Within r²SCAN on HSE06 geometries, vanadium (V, which isn't a vacancy) on Si's site in 3C-SiC (F-43m) (3C polytype, charge 0, spin 1/2, about D2d symmetry, nucleus: C with 4 Si at 1.89 Å, 3.61 Å from the atom with the most spin, mean of 8 alike) is found to have a ∫(ρ↑ − ρ↓) dV over the atom's Voronoi cell of 0.000 electrons.
Within DD-PBE0 on HSE06 geometries, Sn on Hf's site next to W on Hf's site in monoclinic HfO2 (P21/c) (charge 0, spin 1, about C1 symmetry, nucleus: Hf with 7 O at 2.04 to 2.25 Å, 3.41 Å from the atom with the most spin) is found to have a ∫(ρ↑ − ρ↓) dV over the atom's Voronoi cell of 0.003 electrons.